SrRhSn (P4/nmm, no. 129) by r2SCAN+SOC => formation energy per atom -0.68 eV atom⁻¹
La₆CuNi₃ (Amm2, no. 38) by DFT (r2SCAN) => formation energy per atom -0.13 eV atom⁻¹